Crystal; Symmetry; Case; Functional; Remark; Result
OH-terminated amorphous Al2O3 (7.2 OH nm⁻²); -; inhibitor layer of (tert-butyl)(dimethylamino)dimethylsilane (bound by SiMe2(tBu)(NMe2) + H* → SiC6H15* + C2H7N), 1.11 nm² cell; HSE06-D3(BJ)//r²SCAN+rVV10; "r2SCAN+rVV10 missed its lab check on layers' densities and losses; one patch of a glass that a learned potential made; the slab has a lower form; this layer may not form"; saturation coverage (until sites run out or further molecules gain over 0.6 eV less than the first) 1.8 molecules per nm²
polar orthorhombic (Pca2_1) ZrO2, Si on 6.25% of cation sites, uncompensated O vacancies on 1.56% of O sites; -; stress-free, one quasi-random Zr30Si2O63 cell; r²SCAN+rVV10; -; "density 5.861 g/cm³; effective polar phonon frequency 305 cm-1"
monoclinic hafnium oxide; P2_1/c; silicon atom occupying a hafnium lattice site adjacent to interstitial hydrogen, charge +1, C1 symmetry, atom: the defect's Si, with 4 O as neighbours; r²SCAN; -; "single-atom (Einstein) wavenumber (stiffest axis, with all other atoms held) 666 cm-1; single-atom (Einstein) wavenumber (middle axis, with all other atoms held) 649 cm-1; single-atom (Einstein) wavenumber (softest axis, with all other atoms held) 550 cm-1"
CrB-type AlZr; Cmcm; r2SCAN structure, axes a < c < b; r²SCAN; -; mean Fermi velocity 5.34 ×10⁵ m/s
AlN(10-10) fully covered with Al-NH2 and N-H groups (one NH2 per top Al, one H per top N); -; "Al atom (in CH3Al; bonded to C, and to 3 N of the surface) of the adsorbed product of the step N-H* + N-AlMe2* → (N)2AlMe* + CH4 (earlier: AlMe3 monomer binds at N-H and loses Me as CH4), coverage 1.08 per nm²"; HSE06 ΔSCF on r²SCAN+rVV10 geometries; "its lab check passed, but had no case like this; the product may have lower forms"; core-level Al 2p3/2 binding-energy shift (relative to the substrate's own line) 0.15 eV
OH-terminated a-WO3 (4.1 OH/nm²) as a model for tungsten native oxide; -; "reaction [C4H9O3P]H* + Ru(EtCp)2 → [C4H9O3P]Ru(EtCp)* + EtCpH (Ru(EtCp)2 = bis(ethylcyclopentadienyl)ruthenium) at a full inhibitor layer of butylphosphonic acid (bound by BuPO3H2 + OH* → PC4H10O3* + H2O; 1.4 per nm²), less one molecule per cell,, 1.46 nm² cell, gas at 10 Pa"; transition-state theory on optB88-vdW//r²SCAN+rVV10; "not checked against measurements; one patch of a glass that a learned potential made; with estimated vibrations"; log10 of the rate constant of the reaction from the adsorbed state in s⁻¹ (250 °C) -8.9
reaction Al(CH3)3* → Al(CH3)2* + CH3* on Al-terminated θ-CuAl2(001) precovered with 1.6 hfac per nm²; -; 1.83 nm² cell, hfac: hexafluoroacetylacetonate; optB88-vdW//rev-vdW-DF2; "the same calculation in rev-vdW-DF2 missed its lab check on clean surfaces' barriers; the barrier may be far too high, as the path may not begin at the reactant's lowest pose; the surface itself rearranges; the layer rearranges into a higher form than its reference, and a lower one may exist"; energy of the transition state relative to the gas-phase reactant -0.62 eV
clean beta-phase Ga2O3(010) substrate after MoF6 adsorption; -; coverage 0.73 per nm², intact; r²SCAN+rVV10; "partly dissociated, with a bond stretched by over 18%; the surface is metastable, as it has a lower form; at best metastable, as a reacted form is lower in r2SCAN+rVV10; a bond of the surface opens"; "deformation energy of the surface 5.00 eV; deformation energy of the adsorbate 4.62 eV; interaction energy of the deformed adsorbate and surface -12.73 eV; nonlocal dispersion term of the adsorption energy -0.42 eV"
amorphous mixed oxide of indium, gallium and zinc in the atomic proportions 3:1:2; -; O atom (bonded to 1 In, 1 Ga and 2 Zn at 1.87 to 2.32 Å), defect-free, quenched sample 5; r²SCAN with semicore states; "such values missed their lab check; a learned potential made the glass; the sign means little, as η is near 1"; quadrupole coupling C_Q of ¹⁷O 2.19 MHz
Pb2Mg2Ba; P4/nmm; r2SCAN structure; r²SCAN + SOC; -; "ballistic conductance per area (across the (001) plane) 0.0432 ×10¹⁵ S/m²; ballistic conductance per area (across the (100) plane) 0.281 ×10¹⁵ S/m²; ballistic conductance per area (across the (110) plane) 0.239 ×10¹⁵ S/m²; ballistic conductance per area (across the (101) plane) 0.261 ×10¹⁵ S/m²; ballistic conductance per area (across the (111) plane) 0.231 ×10¹⁵ S/m²"
overlayer of NO on the N-terminated (10-11) surface of ε-TaN; -; 1.12 nm² cell; r²SCAN+rVV10//rev-vdW-DF2; not checked against measurements; mean adsorption energy per adsorbate (negative if bound) (4.5 per nm²) -3.99 eV
H2O adsorbed on the Si-terminated C54 TiSi2(111) surface; -; -; r²SCAN+rVV10//rev-vdW-DF2; the same calculation in rev-vdW-DF2 missed its lab check on binding energies; "harmonic free energy of adsorption at 10 Pa (200 °C) 0.67 eV; harmonic free energy of adsorption at 10 Pa (300 °C) 0.88 eV; harmonic free energy of adsorption at 10 Pa (400 °C) 1.09 eV"
the aqueous cleavage of the Si-O bond of SiF3-OB(OH)2 (a cluster model of borosilicate glass) by acid hydrolysis with H3O⁺; -; 3 further explicit waters, etchant at 1 mol/L, associative path; ωB97M-V/C-PCM//B3LYP-D4; "this method missed its lab check; the change with temperature is unreliable; a lower path may exist; probably too high, as the hydronium must stay beside the bond"; "log10 of the Eyring rate per bond in s⁻¹ (80 °C, 1 mol/L of etchant) -0.6; log10 of the Eyring rate per bond in s⁻¹ (160 °C, 1 mol/L of etchant) 0.0"
atomic Cl adsorbed on Ni/Si-terminated NiSi(010) (axes b < a < c); -; -; detailed balance with unit sticking on rev-vdW-DF2; this method missed its lab check on binding energies; "log10 of the desorption rate constant in s⁻¹ (200 °C) -23.9; log10 of the desorption rate constant in s⁻¹ (300 °C) -17.3; log10 of the desorption rate constant in s⁻¹ (400 °C) -12.7"
bare (111)-oriented Cu2O surface; -; ordered monolayer of the phosphonic acid C12H11O3P (R-PO(OH)2 → RPO3H* + H*, R = biphenyl-4-yl, H* on a surface anion), 3.23 molecules per nm², 1 per cell; rev-vdW-DF2; "a non-stoichiometric surface may be more stable; includes a rearrangement of the surface"; "mean number of bonds to the surface 1 per molecule; bond length from the molecule's O to the surface's Cu 1.85 Å"
InP(110) slab, initially bare, with F surface coverage of 2.7 atoms per square nanometre; -; removal of one surface atom as In(g), 1.47 nm² cell; rev-vdW-DF2//r²SCAN+rVV10; "not checked against measurements; a rebuilt layer, which a real surface needn't reach; an upper bound"; removal energy (at the easiest site found, with any ligands taken from the surface) 4.07 eV
sinoite (disilicon dinitride oxide); -; copper atom occupying a silicon lattice site, charge -2, spin 1/2, about C1 symmetry, nucleus: Si with 1 O at 1.64 Å and 3 N at 1.65 to 1.74 Å, 2.93 Å from the atom with the most spin; PBEsol on HSE06 geometries; the isotropic part lacks core polarization; "isotropic ²⁹Si hyperfine coupling a 5.36 MHz; axial ²⁹Si hyperfine coupling b (A∥ = a + 2b) 0.60 MHz"
β-Si3N4(0001) with surface group densities of 6.0 nm⁻² (OH) and 6.0 nm⁻² (NH); -; "H2 adsorbed on a full inhibitor layer of bis(dimethylamino)dimethylsilane (bound by SiMe2(NMe2)2 + H* → SiC4H12N* + C2H7N; 2.0 per nm²), 1.50 nm² cell"; HSE06-D3(BJ)//r²SCAN+rVV10; "r2SCAN+rVV10 missed its lab check on layers' densities and losses; the slab has a lower form"; molecular adsorption energy (negative if bound) -0.05 eV
Si(001)-(2×1):H; -; "reaction PH3(g) + H* → PH2* + H2(g) (exchange with a surface group; the two bonds swap partners) at a surface Ge atom next to Ge, 2.36 nm² cell"; RPBE//r²SCAN+rVV10; not checked against measurements; "adsorption energy before reaction (negative if bound) 0.21 eV; reaction energy (from the separated reactants to the separated products) -0.11 eV; reaction energy (from the separated reactants to the adsorbed products, before desorption) -0.10 eV; desorption energy of the gaseous product 0.00 eV"
w-Al0.67Sc0.33N:Y with Y at 8.33% of cation sites; -; (0001) film at -1% biaxial strain, one quasi-random Al28Sc16Y4N48 cell, uniform polarization reversal through the layered hexagonal structure; r²SCAN; "the same calculation in r2SCAN+rVV10 missed its lab check; real films switch at far lower fields"; "intrinsic coercive field from the path's steepest slope (forward) 26.1 MV/cm; intrinsic coercive field from the path's steepest slope (backward) 26.4 MV/cm"
amorphous TiO2 with 4.1 OH per nm²; -; reaction butanal → C4H7O* + H* (as an enolate), 1.46 nm² cell; HSE06-D3(BJ)//r²SCAN+rVV10; "r2SCAN+rVV10 missed its lab check on barriers; one patch of a glass that a learned potential made"; "activation barrier (from the adsorbed state) 1.18 eV; transition-state energy (relative to the separated reactants) -0.05 eV"
Au3Zr; Pmmn; (001) top surface, current along [100], single crystal with fully diffuse surfaces, with the a axis shorter than b; r²SCAN + a Boltzmann size-effect model; "not checked against measurements; its bulk resistivity comes from a calculation that missed its lab check"; "thin-film resistivity at 295 K (5 nm thick) 41.9 μΩ cm; thin-film resistivity at 295 K (10 nm thick) 37.1 μΩ cm; thin-film resistivity at 295 K (20 nm thick) 34.7 μΩ cm"
Al(OEt)3 adsorbed on α-cristobalite SiO2(101) with 4.9 single silanols per nm²; -; coverage 0.61 per nm², intact; r²SCAN+rVV10; -; "deformation energy of the surface 0.38 eV; deformation energy of the adsorbate 0.54 eV; interaction energy of the deformed adsorbate and surface -3.07 eV; nonlocal dispersion term of the adsorption energy -0.48 eV"
HfH* → Hf* + H* on HfN(100) (Hf/N termination); -; -; rev-vdW-DF2; "this method missed its lab check; the program warned about an electronic state"; activation barrier from the adsorbed reactant 0.94 eV
amorphous indium zinc oxide with an atomic In:Zn ratio of 2:1; -; "O atom (bonded to 3 In; 2.72 Å from the defect) at an O vacancy (charge 0; the missing O was bonded to 3 In and 1 Zn; nearest metals In at 1.7 Å, Zn at 1.8 Å, In at 2.2 Å, In at 3.0 Å and In at 3.3 Å)"; HSE06 on r²SCAN geometries; "such values missed their lab check; a learned potential made the glass; it may ionize in a larger cell"; quadrupole coupling C_Q of ¹⁷O 3.54 MHz
adsorbed SiFI3 on silicon-terminated MoSi2(10-11) (hexagonal polymorph); -; -; optB88-vdW//rev-vdW-DF2; the same calculation in rev-vdW-DF2 missed its lab check on binding energies; "harmonic free energy of adsorption at 10 Pa (200 °C) 0.54 eV; harmonic free energy of adsorption at 10 Pa (300 °C) 0.80 eV; harmonic free energy of adsorption at 10 Pa (400 °C) 1.07 eV"
oxidation of the Ge–Si bond in Ge(OSiH3)(SiH3)2-SiH3 (a cluster model of SiGe beneath its native oxide) by HO2⁻ in aqueous solution; -; 3 further explicit waters, etchant at 1 mol/L, multistep oxidation; PBE0-D3(BJ)/SMD//B3LYP-D4; "this method missed its lab check; ωB97M-V's barriers for Ge and SiGe are far above those from measured etch rates"; "Gibbs energy barrier at 25 °C (largest rise from the reactants or any minimum reached first) 25.7 kJ/mol; log10 of the Eyring rate per bond in s⁻¹ (25 °C, 1 mol/L of etchant) 8.3"
bare TiN(100) vs. amorphous SiO2 (4.1 OH nm⁻²); -; "initial uptake of tricarbonyl(trimethylenemethane)ruthenium after the inhibitor thiophene (100 Pa; a full layer wherever it stays), precursor at 10 Pa"; transition-state theory on r²SCAN+rVV10 (no better than guessing on published processes); "this method missed its lab check on sticking probabilities; first steps on ideal surfaces, not a film's selectivity; one patch of a glass that a learned potential made; the limits are for a further step that takes 1 s or no time; the reference surface relaxed to a lower form; the slab has a lower form; this approach missed its lab check on selectivity"; "lower limit of log10 of the uptake rate on TiN(100) over that on SiO2 (250 °C) 3.7; lower limit of log10 of the uptake rate on TiN(100) over that on SiO2 (350 °C) -8.2; upper limit of log10 of the uptake rate on TiN(100) over that on SiO2 (250 °C) 8.7; upper limit of log10 of the uptake rate on TiN(100) over that on SiO2 (350 °C) -4.9"
low-density a-InGaZnO4 (ρ = 4.75 g/cm³); -; "O atom (bonded to 2 In, 1 Ga and 1 Zn; 2.93 Å from the defect) at an O vacancy holding one H (charge -1; as H on metal; the missing O was bonded to 2 In and 1 Zn; nearest metals In at 1.4 Å, In at 2.4 Å, Zn at 2.6 Å, Ga at 3.1 Å and In at 3.7 Å)"; r²SCAN; "not checked against measurements; a learned potential made the glass; metals trap two of the electrons, and in HSE06 such forms are almost never as stable as charge +1; without the cell's charged background, about 0.2 eV higher per unit of positive charge; with the core hole its sign may differ"; "initial-state O 1s binding-energy shift (relative to its element's mean in the defect-free film) -0.18 eV; initial-state O 1s binding-energy shift (relative to the same atom without the defect) -0.21 eV"
aqueous conversion of [CoF2(H2O)4] (octahedral, quartet) to [CoF2(H2O)2] (tetrahedral, quartet); -; balanced by liquid water; LC-ωPBE-D3(BJ)/SMD//B3LYP-D4 with no outer waters; not checked against measurements; standard Gibbs energy change at 25 °C -8.4 kJ/mol
wurtzite GaN with Li on 4.17% of the cation sites and Ti on 8.33% of the cation sites; -; stress-free, one quasi-random Ga42Ti4Li2N48 cell; GGA-PBEsol; not checked against measurements; "lattice constant a 3.193 Å; lattice constant c 5.180 Å"
RhHfGe; Pnma; r2SCAN structure, axes b < a < c; r²SCAN + SOC + Boltzmann transport with a constant relaxation time; the same calculation in r2SCAN missed its lab check on Hall coefficients for a constant mean free path; "ordinary weak-field Hall coefficient at 295 K (negative if electron-like) (field along a) -0.269 ×10⁻¹⁰ m³/C; ordinary weak-field Hall coefficient at 295 K (negative if electron-like) (field along b) 1.70 ×10⁻¹⁰ m³/C; ordinary weak-field Hall coefficient at 295 K (negative if electron-like) (field along c) 1.80 ×10⁻¹⁰ m³/C; ordinary weak-field Hall coefficient at 295 K (negative if electron-like) (averaged over directions) 1.08 ×10⁻¹⁰ m³/C"